First-principles data

| Compound | Symmetry | Case | lab value | Method | Remark | Static k value |
|---|---|---|---|---|---|---|
| Sn2OFBr | Cmme | - | - | GGA-PBEsol | - | 55.8 |
| Li1 S1 Tl1 | No. 156 | - | - | r²SCAN | - | 12.8 |
| Ag1 Ga1 S4 Zn2 | No. 121 | - | - | GGA-PBEsol | - | 9.6 |
| SrGa2O4 | C2 | - | SrGa2O4 (phase not stated): static permittivity = 9.2 (ceramic, at microwave frequency, sintered at 1275 C) | r²SCAN | - | 12.5 |
| Ba3 Br5 Sb1 Sr1 | No. 44 | - | - | r²SCAN | - | 8.6 |
| Cd1 Mg3 O2 S2 | No. 5 | cell parameters taken from Mg3ZnO2S2 | - | r²SCAN | - | 7.1 |
| K4 O6 S1 Se1 | No. 156 | (0001) in-plane biaxial strain of -3% | - | r2SCAN+D3(BJ) | - | 6.8 |
| Mg5 S3 Se2 | No. 8 | - | - | GGA-PBEsol | - | 7.0 |
| Rb2KIrCl6 | I4/m | - | - | GGA-PBEsol | - | 7.1 |
| Mg2 Se5 Te1 Zn4 | No. 143 | - | - | GGA-PBEsol | - | 9.4 |
| CaSeO4 (calcium selenate) | No. 82 | - | - | GGA-PBEsol | - | 3.8 |
| Br5 I3 Pt4 | No. 1 | - | - | GGA-PBEsol | doubtful | 10.5 |
| Na2 S4 Sb1 Sc1 | No. 10 | - | - | r²SCAN | - | 35.5 |
| ScBiS2 | P1 | - | - | r²SCAN | doubtful | 20.5 |
| Ca3 O4 Sr1 | No. 221 | (001) in-plane biaxial strain of +2% | - | PBEsol+D3(BJ) | - | 23.6 |
| InGaAl2N4 | Pmm2 | - | - | GAM | - | 10.6 |